First-principles data

1. Mn5Fe [Cmmm]: HSE06 net magnetization 4.0 μ_B/atom
2. N₂Sc₃Y [P6₃/mmc, no. 194], ε_biax = +2.4% in the (0001) plane: PET-MAD-S 1.6 (machine-learned potential) energy difference ΔE with respect to the unstrained lattice 14.41 meV/atom, mean biaxial stress (tension positive) 5.514 GPa
3. Nb₂S₉ [C2/c, no. 15]: SCAN+rVV10 calculated band-gap energy 1.5 eV
4. CoMnNi₈Pd₂ [I4mm, no. 107]: PBEsol+DMFT largest local d moment surviving at long times in the paramagnet 3.706 μ_B, largest equal-time local magnetic moment of any d shell 3.840 μ_B
5. Co2Cu2Ni [P-1], P-1 order with 50% unlike pairs: optPBE-vdW calculated band-gap energy 0.0 eV
6. Mg₄SSe₂Te [C2, no. 5]: PBEsol average electron effective mass 0.20 mₑ
7. Co₂V [Immm, no. 71], same cell size and shape as VPt₂: PBEsol+SOC (remark: doubtful) D(E) averaged from about 0.2 eV below to about 0.2 eV above E_F 1.712 states/eV per atom, largest local magnetic moment (spin contribution) 1.427 μ_B, maximum on-site orbital magnetic moment (absolute value) 0.092 μ_B
8. InNiSn [F4̄3m, no. 216]: PET-OMat-S (machine-learned potential) incompressibility 78 GPa
9. C₄H₄TlI₃N₂ [P1̄, no. 2], uniaxial strain ε = -0.75% along [010]: rVV10 (remark: doubtful) m_h* (harmonic average over directions) 3.188 mₑ
10. tetragonal HfO₃Sr [I4/mcm, no. 140]: AM05 average volume per atom 14 Å³/atom
11. AcLi₂NaP₂ [P3̄m1, no. 164]: r2SCAN photon energy at which the absorption coefficient reaches 10 μm⁻¹ 1.823 eV, power reflection coefficient at 589 nm 31.95 %, index of refraction n for 589 nm light 3.435, extinction coefficient k at 589 nm 0.722, index of refraction n for 193 nm light 1.387, extinction coefficient k at 193 nm 2.451
12. CdMnPdTi [Pmmm, no. 47], ε_biax = +1.5% in the (010) plane: PET-OMat-S (machine-learned potential) (remark: doubtful: it relaxed to a cell whose proportions differ from the given one's by over 8%) average volume per atom 16 Å³/atom
13. Al₂As₂GaP [Imm2, no. 44], +4.5% shear deformation between [100] and [001]: r²SCAN+D4 calculated band-gap energy 1.5 eV
14. CoFe [Cmme, no. 67], +3.38% shear deformation between [010] and [100]: LDA net magnetization 2.0 μ_B/atom; vs lab value: unstrained CoFe (CuZn type, Pm-3m): saturation moment per atom 2.35 μB (0 K, ordered state)
15. CdIn₂S₄ [R3m, no. 160]: LDA calculated band-gap energy 0.0 eV; vs lab value: CdIn2S4 (spinel, Fd-3m): band gap 2.3 eV
16. C₁₈H₁₄O₂Se₂ [P1̄, no. 2], ε_biax = +0.75% in the (010) plane: r²SCAN+rVV10+SOC calculated band-gap energy 0.8 eV